DFT results

Calculations on K2NaCoF6 [Fm-3m] with r²SCAN yield a formation energy per atom of -2.8 eV atom⁻¹. With r²SCAN, we obtain for hexagonal V2TaC2P [P6_3/mmc] a site magnetic moment (max.) of 0.34 Bohr magnetons, a μ0M of 0.00 T, a magnitude of the spin polarization at the Fermi level of 0.0 % and an energy change from FM to the most stable non-FM ordering of 0.0 meV per magnetic atom. Calculations on rhombohedral Ac3Fr2SbPo4 [R-3m] with the RPA on the volume (on PBEsol's orbitals) yield a RPA atomic volume of 45.89 A^3/atom. With r²SCAN, we obtain for tetragonal ZrOs2Si2 (zirconium osmium silicide) [P4/nmm] a magnetization M of 0.0 μB per atom. With r²SCAN, we obtain for orthorhombic Gd-Pt-In compound GdPt4In [C222_1] a ρ of 15.91 g/cm^3, a decomposition energy (negative if stable) of -4 meV atom⁻¹, a crystal binding energy relative to isolated atoms of 5.74 eV atom⁻¹ and an electronic density of states at the Fermi level N(EF) of 0.49 per eV per atom. Calculations on Li2CrNbO4 [P63/mmc] with r²SCAN yield a ρ of 5.08 g/cm^3, a decomposition energy (negative if stable) of 0 meV atom⁻¹ and a crystal binding energy relative to isolated atoms of 5.57 eV atom⁻¹. Calculations on monoclinic Tl2Cd2Te3 (thallium cadmium telluride) [C2/m] with r²SCAN yield a magnetization M of 0.0 μB per atom. Calculations on rhombohedral GdAl3B4O12 [R32] with r²SCAN yield a formation energy per atom of -3.1 eV atom⁻¹. With r²SCAN, we obtain for SrZrF6 [P21/m] a magnetization M of 0.0 μB per atom. Calculations on monoclinic Ba(OH)2·H2O [Cm] with r²SCAN+rVV10 yield an atomic volume of 11 A^3/atom. Calculations on rhombohedral Gd-Co-Ga compound Gd2Co3Ga [R-3m] with r²SCAN yield an atomic volume of 17 A^3/atom. Calculations on rhombohedral La-Au-Sn compound LaAu2Sn [R-3m] with r²SCAN yield a formation energy per atom of -0.8 eV atom⁻¹.